[PET-MAD-S 1.6 (machine-learned potential)] monoclinic calcium metatantalate (CaTa2O6) [C2/m, #12]: shear modulus (Hill average) = 52.16 GPa, Young's modulus (Hill average) = 134.0 GPa, highest zone-centre vibration of the computed cell = 845.2 cm⁻¹, Poisson's ratio (Hill average) = 0.284, longitudinal speed of sound in a polycrystal = 5.081 km/s, transverse speed of sound in a polycrystal = 2.790 km/s
[r²SCAN] tetragonal Ba4SrO5 [I4/m, #87], under +3.38% shear between [110] and [001]: static dielectric constant = 51.9
[r²SCAN] monoclinic LiVSe3 [Cm, #8]: lowest optical phonon at the zone centre (negative if imaginary) = 65.53 cm⁻¹
[optPBE-vdW] NiAlGe [F-43m]: volume = 15.2 Å³ per atom
[MACE-MPA-0 (machine-learned potential)] monoclinic Ca6S5Se [C2/m, #12]: volume = 23.9 Å³ per atom
[PET-OMAD-S (machine-learned potential)] Cd2BeZnS3Se [Pm]: formation energy = -0.70 eV per atom
[PET-OMat-S (machine-learned potential)] rhombohedral In3GaAsSb3 [R3m, #160] (remark: without LO-TO splitting): highest zone-center phonon frequency = 196 cm⁻¹
[LDA] rhombohedral La5C [R-3m, #166]: density of states within about 0.2 eV of the Fermi level = 1.101 states/eV per atom
[r²SCAN] hexagonal LiTaSe2 [P-6m2, #187]: formation energy = -1.07 eV per atom
[rVV10] monoclinic Zr3S5Se [Cm, #8]: lowest optical phonon at the zone centre (negative if imaginary) = 58.99 cm⁻¹
[r²SCAN] spinel ZnGa2O4 [Fd-3m], +1.5% uniaxial strain along [110]: energy relative to the unstrained cell = 1.690 meV/atom, uniaxial stress, positive in tension = 3.487 GPa
[r2SCAN+SOC] hexagonal ScNb3 [P6_3/mmc, #194]: volume = 19.8 Å³ per atom
[HSE] rhombohedral MgCu4S3Te2 [R3m, #160]: formation energy = -0.17 eV per atom
[rVV10] SrCa2SiCl2 [Immm]: formation energy = -1.53 eV per atom
[GGA-PBEsol] tetragonal AlPSe4 [I-4, #82]: elastic constant C33 = 35.17 GPa, elastic constant C44 = 23.49 GPa, Poisson's ratio (Hill average) = 0.234, longitudinal speed of sound in a polycrystal = 3.133 km/s, transverse speed of sound in a polycrystal = 1.847 km/s, elastic Debye temperature = 207.2 K
[r²SCAN] La2RhPd [P4/mmm]: volume = 23.8 Å³ per atom
[HSE] rhombohedral SrCaAsCl [R3m, #160]: calculated band gap = 2.10 eV
[TASK] tetragonal Ti2N2O [I4/mmm, #139] (remark: doubtful): mean electron effective mass = 0.33 electron masses
[HSE] Ba3SrO4 [Cmmm]: lattice constant a = 7.702 Å, lattice constant b = 10.88 Å, lattice constant c = 3.846 Å, density = 5.807 g/cm³, mean distance to the nearest neighbour = 2.693 Å, mean distance from Ba to its 6 nearest neighbours = 2.739 Å
[WC] trigonal Au2CrO2 [P-3m1, #164], +1% isotropic strain within the (0001) plane: spin polarisation near the Fermi level = 86.58 %, largest spin moment on one atom = 2.383 μB
[EAM (force field)] tetragonal W5Mo4 [I4/mmm, #139], -3% isotropic strain within the (100) plane (remark: without LO-TO splitting): highest zone-center phonon frequency = 259 cm⁻¹
[GGA-PBEsol] monoclinic RbTlSb2S4 [C2, #5]: volume = 29.3 Å³ per atom
[GLLB-SC] GaBNP [P3m1], -4.5% biaxial strain in the (10-10) plane: calculated smallest direct gap = 0.703 eV
[PBEsol+U+D3(BJ)-ATM] tetragonal vanadium(V) oxide arsenate (VAsO5) [P4/nmm, #129]: mean electron effective mass = 1.51 electron masses